{"compound": "SiCl2OC(CH3)(CHC(CH3)(O)) on CoSi2(110) terminated by both Co and Si", "method": "rev-vdW-DF2", "q_ads (Bader) [e]": -1.88, "ΔΦ (after minus before adsorption) at one adsorbate per 1.62 nm² [eV]": -0.12, "highest harmonic vibrational frequency of the adsorbate [cm-1]": 3057}